Calculated properties

ZnPdF6 (space group R-3), point defect Cl_F, optimal growth conditions for forming the defect by r²SCAN with HSE06 band edges => formation energy with Fermi level at valence band top (charge +1) 0.44 eV, formation energy with Fermi level at valence band top (charge 0) 1.69 eV
Ba2Zr7O16 (space group R-3), point defect V_O, 18f site at (0.01, 0.29, 0.14), most favorable growth conditions for the defect by r²SCAN with HSE06 band edges (remark: further charges may be stable) => formation energy with Fermi level at valence band top (charge +2) -6.70 eV, formation energy with Fermi level at valence band top (charge +1) -3.01 eV, formation energy with Fermi level at valence band top (charge 0) 0.96 eV
BiSnBS4 (space group P21), Sn on Bi's site, in the growth that favours it most by r²SCAN+rVV10 with HSE06 band edges (remark: further charges may be stable) => formation energy with Fermi level at valence band top (charge +1) 0.81 eV, formation energy with Fermi level at valence band top (charge 0) 0.72 eV, formation energy with Fermi level at valence band top (charge -1) 1.12 eV
orthorhombic perovskite CaHfS3, point defect V_Ca, optimal growth conditions for forming the defect by r²SCAN with HSE06 band edges (remark: further charges may be stable) => formation energy with Fermi level at valence band top (charge +4) 0.53 eV, formation energy with Fermi level at valence band top (charge +2) 0.69 eV, formation energy with Fermi level at valence band top (charge 0) 2.23 eV, formation energy with Fermi level at valence band top (charge -2) 3.40 eV
Hg2CdZnS4 (space group I-42m), point defect Al_Zn, optimal growth conditions for forming the defect by r²SCAN with HSE06 band edges => formation energy with Fermi level at valence band top (charge +1) -1.22 eV, formation energy with Fermi level at valence band top (charge 0) 0.14 eV
Na2Cu4S3 (space group C2/m), point defect Cl_S, Wyckoff 4i, x = 0.34, y = 0, z = 0.89, growth conditions giving the defect its lowest formation energy by r²SCAN with HSE06 band edges (remark: further charges may be stable) => formation energy with Fermi level at valence band top (charge +1) 1.19 eV, formation energy with Fermi level at valence band top (charge -1) 2.19 eV
kieserite (MgSO4·H2O), point defect V_O, site 4e, (x, y, z) = (0, 0.88, 0.25), μ limit with the lowest defect E_form by r²SCAN with HSE06 band edges (remark: further charges may be stable) => formation energy with Fermi level at valence band top (charge +2) -2.52 eV, formation energy with Fermi level at valence band top (charge 0) 2.13 eV
ZnGa4As4S (space group R3m), point defect Li_Zn, optimal growth conditions for forming the defect by r²SCAN with HSE06 band edges => formation energy with Fermi level at valence band top (charge 0) 0.44 eV, formation energy with Fermi level at valence band top (charge -1) 0.48 eV
TbErAg2Se4 (space group Cmm2), Ag-on-Tb antisite defect, defect formation energy minimized over growth conditions by r²SCAN with HSE06 band edges => formation energy with Fermi level at valence band top (charge 0) 1.51 eV, formation energy with Fermi level at valence band top (charge -1) 1.54 eV, formation energy with Fermi level at valence band top (charge -2) 1.64 eV
wurtzite-stannite Cu2CdGeS4, point defect V_Cd, optimal growth conditions for forming the defect by r²SCAN with HSE06 band edges (remark: further charges may be stable) => formation energy with Fermi level at valence band top (charge 0) 2.29 eV, formation energy with Fermi level at valence band top (charge -2) 2.60 eV
Sr2ZnSbP (space group P21/m), point defect Li_Sr, site 2e, (x, y, z) = (0.19, 0.25, 0.4), μ limit with the lowest defect E_form by r²SCAN+rVV10 with HSE06 band edges => formation energy with Fermi level at valence band top (charge +1) 2.23 eV, formation energy with Fermi level at valence band top (charge 0) 1.59 eV, formation energy with Fermi level at valence band top (charge -1) 1.60 eV
shandite-type Co3InSnS2, point defect H_i, optimal growth conditions for forming the defect by r²SCAN with HSE06 band edges => formation energy with Fermi level at valence band top (charge +1) 0.70 eV, formation energy with Fermi level at valence band top (charge 0) 1.11 eV, formation energy with Fermi level at valence band top (charge -1) 2.23 eV